Computed values

According to RPBE, the (103) surface of AcPd2Zn2 (space group I4/mmm) has an adsorption energy of atomic hydrogen at the GGA-RPBE level of -0.27 eV, a RPBE-calculated adsorption energy E_ads for CO of -0.78 eV and a ΔE_H* − ΔE_CO* from RPBE of 0.51 eV.
At the RPBE level, the (112) LaCu2Sn2 surface (space group P4/nmm) shows an adsorption energy of atomic hydrogen at the GGA-RPBE level of -0.39 eV.
At the RPBE level, the (101) surface of Mn4Cu3As4 (space group I-42m) shows an adsorption energy of atomic hydrogen at the GGA-RPBE level of -0.18 eV, a RPBE-calculated adsorption energy E_ads for CH3 of 1.10 eV and a ΔE_H* − ΔE_CH3* from RPBE of -1.29 eV.
At the RPBE level, the (110) CuS surface (space group F-43m) shows an adsorption energy of atomic hydrogen at the GGA-RPBE level of -0.49 eV.
According to RPBE, the (112) ZrCuGe2 surface (space group P4/nmm) has an adsorption energy of atomic hydrogen at the GGA-RPBE level of -0.45 eV, a RPBE-calculated adsorption energy E_ads for CH3 of 0.75 eV and a ΔE_H* − ΔE_CH3* from RPBE of -1.20 eV.
According to RPBE, the (111) VCuGa2 surface (space group P4/mmm) has an adsorption energy of atomic hydrogen at the GGA-RPBE level of -0.33 eV.
At the RPBE level, the (210) FeB-type ZrGe surface shows an adsorption energy of atomic hydrogen at the GGA-RPBE level of -0.08 eV, an adsorption energy of atomic nitrogen at the GGA-RPBE level of -0.44 eV and a RPBE adsorption energy of H relative to that of N of 0.35 eV.
At the RPBE level, the (0001) surface of TaCo2Ni (space group R-3m) shows an adsorption energy of atomic hydrogen at the GGA-RPBE level of -0.63 eV, an adsorption energy of atomic nitrogen at the GGA-RPBE level of -0.72 eV and a RPBE adsorption energy of H relative to that of N of 0.08 eV.
At the RPBE level, the (001) NbPt5P surface (space group P4/mmm) shows an adsorption energy of atomic hydrogen at the GGA-RPBE level of -0.02 eV.
At the RPBE level, the (010) Pr3PtP2 surface (space group Cmcm) shows an adsorption energy of atomic hydrogen at the GGA-RPBE level of -0.38 eV, a RPBE-calculated adsorption energy E_ads for CH3 of 0.81 eV and a ΔE_H* − ΔE_CH3* from RPBE of -1.19 eV.
According to RPBE, the (001) UFe2Si2 surface (space group I4/mmm) (remark: relaxed again to a c axis 6% shorter than its try's) has an adsorption energy of atomic hydrogen at the GGA-RPBE level of -0.09 eV, a RPBE-calculated adsorption energy E_ads for CO of -1.26 eV and a ΔE_H* − ΔE_CO* from RPBE of 1.17 eV.
At the RPBE level, the (100) Nb5Ge2B surface (space group I4/mcm) shows an adsorption energy of atomic hydrogen at the GGA-RPBE level of -0.89 eV, an adsorption energy of atomic nitrogen at the GGA-RPBE level of -1.64 eV and a RPBE adsorption energy of H relative to that of N of 0.75 eV.
At the RPBE level, the (001) surface of LuRuSi (space group P4/nmm) shows an adsorption energy of atomic hydrogen at the GGA-RPBE level of -0.21 eV.
According to RPBE, the (0001) Ru3P2 surface (space group P-3m1) has an adsorption energy of atomic hydrogen at the GGA-RPBE level of -0.26 eV, a RPBE-calculated adsorption energy E_ads for CH3 of 0.32 eV and a ΔE_H* − ΔE_CH3* from RPBE of -0.58 eV.
At the RPBE level, the (010) CrB-type NiB surface shows an adsorption energy of atomic hydrogen at the GGA-RPBE level of 0.05 eV.
At the RPBE level, the (110) MgAg2Zn surface (space group Fm-3m) (remark: relaxed again to a volume 8% larger than its try's) shows an adsorption energy of atomic hydrogen at the GGA-RPBE level of 0.21 eV, a RPBE-calculated adsorption energy E_ads for CO of -0.18 eV and a ΔE_H* − ΔE_CO* from RPBE of 0.38 eV.
According to RPBE, the (010) NiGeTe surface (space group Pca21) has an adsorption energy of atomic hydrogen at the GGA-RPBE level of 0.35 eV, a RPBE-calculated adsorption energy E_ads for CO of -0.38 eV and a ΔE_H* − ΔE_CO* from RPBE of 0.74 eV.
At the RPBE level, the (100) MgZrAs2 surface (space group I41/amd) shows an adsorption energy of atomic hydrogen at the GGA-RPBE level of 0.55 eV, a RPBE-calculated adsorption energy E_ads for CO of -0.56 eV and a ΔE_H* − ΔE_CO* from RPBE of 1.11 eV.
At the RPBE level, the (11-21) surface of AcPtIn (space group P-62m) shows an adsorption energy of atomic hydrogen at the GGA-RPBE level of -0.18 eV.
According to RPBE, the (11-21) ZrTcP surface (space group P-62m) has an adsorption energy of atomic hydrogen at the GGA-RPBE level of -1.03 eV.
According to RPBE, the (100) HfZrSb2 surface (space group P21) has an adsorption energy of atomic hydrogen at the GGA-RPBE level of -0.38 eV.
At the RPBE level, the (001) surface of Ni2RuZnGa2 (space group Amm2) shows an adsorption energy of atomic hydrogen at the GGA-RPBE level of -0.37 eV, a RPBE-calculated adsorption energy E_ads for CH3 of 0.97 eV and a ΔE_H* − ΔE_CH3* from RPBE of -1.34 eV.
At the RPBE level, the (001) Ac2SbTe surface (space group I41/amd) shows an adsorption energy of atomic hydrogen at the GGA-RPBE level of 0.26 eV, a RPBE-calculated adsorption energy E_ads for CO of -0.41 eV and a ΔE_H* − ΔE_CO* from RPBE of 0.67 eV.
According to RPBE, the (103) surface of ThNi2Ge2 (space group I4/mmm) has an adsorption energy of atomic hydrogen at the GGA-RPBE level of 0.01 eV.
According to RPBE, the (112) ZrFe2CP surface (space group Cmcm) has an adsorption energy of atomic hydrogen at the GGA-RPBE level of -0.77 eV.
At the RPBE level, the (211) surface of MgNi4As2 (space group P42/mnm) shows an adsorption energy of atomic hydrogen at the GGA-RPBE level of -0.46 eV, a RPBE-calculated adsorption energy E_ads for CH3 of 0.80 eV and a ΔE_H* − ΔE_CH3* from RPBE of -1.26 eV.
According to RPBE, the (110) EuAg5Cd surface (space group I-4m2) has an adsorption energy of atomic hydrogen at the GGA-RPBE level of 0.03 eV.
According to RPBE, the (001) V4ZnGe2Si surface (space group I4/mcm) has an adsorption energy of atomic hydrogen at the GGA-RPBE level of -0.58 eV.
According to RPBE, the (001) surface of ThUPt3Au (space group P-4m2) has an adsorption energy of atomic hydrogen at the GGA-RPBE level of -0.11 eV, a RPBE-calculated adsorption energy E_ads for CO of -0.54 eV and a ΔE_H* − ΔE_CO* from RPBE of 0.44 eV.
At the RPBE level, the (10-14) MgNbN2 surface (space group R-3m) shows an adsorption energy of atomic hydrogen at the GGA-RPBE level of 0.18 eV.
According to RPBE, the (111) LuIrSb surface (space group F-43m) has an adsorption energy of atomic hydrogen at the GGA-RPBE level of -0.67 eV, a RPBE-calculated adsorption energy E_ads for CH3 of 0.62 eV and a ΔE_H* − ΔE_CH3* from RPBE of -1.29 eV.